According to DFT (r2SCAN), FeGa2 (Fmmm) has a formation energy of 0.01 eV/atom.

At the r2SCAN+rVV10 level, Rb₂PdBr₄ (rubidium tetrabromopalladate(II)) (P4/mmm) shows a formation energy of -1.33 eV/atom.

According to DFT (r2SCAN), SrCO₃ (strontium carbonate) (P2₁/m) has a formation energy of -2.45 eV/atom. Experimentally, SrCO3 (Pnma) has a formation enthalpy of -1220.1 kJ/mol, or -2.5291 eV/atom (298 K).

At the DFT (r2SCAN) level, HfBe₂ intermetallic (P6₃/mmc) (no spin) shows a formation energy of -0.10 eV/atom.

At the HSEsol level, BaZnS2 (Cmc21) shows a formation energy of -1.64 eV/atom.

According to DFT (r2SCAN), Li₂CaYbBi₂ intermetallic (P3̄m1) has a formation energy of -0.90 eV/atom.

At the DFT-PBE level, VZn intermetallic (Pm3̄m) shows a formation energy of 0.19 eV/atom.

At the DFT-PBEsol level, Ac2CoScO6 (Fm-3m) shows a formation energy of -2.97 eV/atom.

According to r2SCAN+rVV10, RuOCl₂F (P4₂/mnm) has a formation energy of -1.10 eV/atom.

According to DFT (r2SCAN), cerium lutetium oxide (Ce₂Lu₂O₇) (P4̄m2) has a formation energy of -3.66 eV/atom.

At the DFT (r2SCAN) level, Na3AgC4 (C2/m) shows a formation energy of 0.27 eV/atom.

At the DFT-PBE level, Ti8O (P-3m1) shows a formation energy of -0.63 eV/atom.

According to optB86b-vdW, magnesium platinum iodide (MgPtI₄) (P2₁/c) has a formation energy of -0.53 eV/atom.

According to r2SCAN+rVV10, Li₅GeN₃ (C222₁) has a formation energy of -0.63 eV/atom.

According to DFT (r2SCAN), Co₄Be intermetallic (P3̄m1) has a formation energy of -0.01 eV/atom.

At the DFT (r2SCAN) level, Pu2C3-type dilanthanum tricarbide shows a formation energy of -0.30 eV/atom.